Compound	Symmetry	Case	Theory	Remark	Surface energy [J/m²]	experiment
TaSn2	P6222	(0001) surface, 7.4 Å film	DFT (r2SCAN)	-	1.35	-
CaCuSn	P4/nmm	(100) surface, 11.1 Å film	DFT (PBEsol)	-	0.89	-
Co4Cu intermetallic	I4/m, #87	(1 0 1) facet, film 8.9 angstroms in thickness	DFT (PBEsol)	-	2.96	-
ordered In0.5Ga0.5P	Cm, #8	(0 1 0) facet, film 6.0 angstroms in thickness	r2SCAN+SOC	doubtful: it includes the strain energy of another functional's geometry	0.83	-
CsRbHCl	R3m, #160	(11-20) facet, film 4.5 angstroms in thickness	SevenNet-l3i5 (machine-learned potential)	-	0.15	-
Hf2Zr2CN	Cmmm	(100) surface, 7.5 Å film	hybrid DFT (HSE06)	doubtful: it includes the strain energy of another functional's geometry	2.23	-
Y2CuGe6 (yttrium copper germanide)	Amm2, #38	(0 1 0) facet, film 8.0 angstroms in thickness	PET-OMAD-S (machine-learned potential)	-	0.97	-
ordered Mg0.5Zn0.5S	Pnma, #62	(0 0 1) facet, film 13.7 angstroms in thickness	r2SCAN+D3(BJ)-ATM	-	0.70	-
Pt5Ni intermetallic	P-62m, #189	(10-10) facet, film 12.2 angstroms in thickness	DFT (PBEsol)	-	2.21	-
HfGe (hafnium germanide)	Cmcm, #63	(1 1 0) facet, film 10.4 angstroms in thickness	MS-PBEl	doubtful: it includes the strain energy of another functional's geometry	2.18	-
B4P2AsSb	R3m, #160	(11-20) facet, film 5.1 angstroms in thickness	DFT (r2SCAN)	-	1.46	-
FeCo3Pd2 intermetallic	P-3m1, #164	(10-10) facet, film 6.8 angstroms in thickness	EAM (force field)	-	1.81	-
Ag3Al intermetallic	R-3m, #166	(11-20) facet, film 5.8 angstroms in thickness	DFT (r2SCAN)	-	1.02	-
AuInSb (gold indium antimonide)	F-43m, #216	(1 1 0) facet, film 9.4 angstroms in thickness	DFT (r2SCAN)	-	0.40	-
FePt2 intermetallic	P63/mmc, #194	(11-20) facet, film 8.6 angstroms in thickness	DFT (LDA)	doubtful: it includes the strain energy of another functional's geometry	2.33	-
Bi2Sb2Te3	R-3m	(11-20) surface, 10.9 Å film	MS-B86bl	doubtful: it includes the strain energy of another functional's geometry	0.36	-
HgGaSbTe	R3m, #160	(11-20) facet, film 4.4 angstroms in thickness	DFT (LDA)	doubtful: it includes the strain energy of another functional's geometry	0.35	-
ScCrO3 (scandium chromium oxide)	Pnma, #62	(0 0 1) facet, film 7.5 angstroms in thickness	HISS	not the ground state; doubtful: it includes the strain energy of another functional's geometry	1.96	-
IrF4 (iridium fluoride)	Fdd2, #43	(0 1 0) facet, film 14.3 angstroms in thickness	DFT (PBEsol)	-	0.61	-
CuZn8 intermetallic	I4/mmm, #139	(1 1 0) facet, film 11.4 angstroms in thickness	rMS-RPBEl	doubtful: it includes the strain energy of another functional's geometry	1.00	-
SrInAlGe2 (strontium indium aluminum germanide)	P3m1, #156	(11-20) facet, film 4.4 angstroms in thickness	DFT (LDA)	doubtful: it includes the strain energy of another functional's geometry	0.78	-
CsPo	P63/mmc	(11-20) surface, 6.2 Å film	PET-MAD-S 1.6 (machine-learned potential)	-	0.18	-
HgS	Pmn21	(100) surface, 9.6 Å film	DFT (r2SCAN)	-	0.09	-
rh-In2O3	-	(0001) facet, film 4.9 angstroms in thickness	WC	-	1.31	-
KAg2VO4 (potassium silver vanadium oxide)	I-42m, #121	(1 0 0) facet, film 5.8 angstroms in thickness	r2SCAN+D3(BJ)-ATM	-	0.53	-
HfNi7As2 (hafnium nickel arsenide)	I4/mmm, #139	(1 0 0) facet, film 7.4 angstroms in thickness	PET-OMAD-S (machine-learned potential)	-	1.62	-
Ta	P63/mmc, #194	(0001) facet, film 9.3 angstroms in thickness	spline MEAM (force field)	-	3.95	Ta (Im-3m): mean surface energy 2.5 J/m² (at the melting point)
C54 TiSi2	Fddd, #70	(1 1 0) facet, film 8.2 angstroms in thickness	rMS-RPBEl	doubtful: it includes the strain energy of another functional's geometry	2.25	-
Cu5Al	P-62m	(10-10) surface, 7.6 Å film	r2SCAN+D4	-	2.11	-
Mg2Ru2P (magnesium ruthenium phosphide)	P4/mbm, #127	(1 0 0) facet, film 12.0 angstroms in thickness	r2SCAN+SOC	-	1.93	-
Ga6P5As	P31m	(10-10) surface, 11.6 Å film	DFT (r2SCAN)	-	0.80	-
roterbärite (CuPdBiSe3)	-	(0 0 1) facet, film 13.3 angstroms in thickness	r2SCAN+D3(BJ)-ATM+SOC	doubtful: it includes the strain energy of another functional's geometry	0.37	-